Computed values

| Crystal | Space group | Theory | Average electron effective mass [m0] |
|---|---|---|---|
| Ag₃S₃TaTe | R3m | r2SCAN | 1.23 |